DFT results

1. low-density amorphous InGaZnO4 (5.24 g/cm³), In atom (bonded to 5 O; 2.73 Å from the defect) at interstitial H (charge +1; as a hydroxyl; nearest metals In at 2.6 Å, In at 2.7 Å, In at 2.7 Å, Zn at 2.7 Å and Zn at 3.6 Å): r²SCAN (remark: not checked against measurements; a learned potential made the glass; without the cell's charged background, about 0.2 eV higher per unit of positive charge; with the core hole its sign may differ) initial-state In 1s binding-energy shift (relative to its element's mean in the defect-free film) 0.31 eV, initial-state In 1s binding-energy shift (relative to the same atom without the defect) 0.49 eV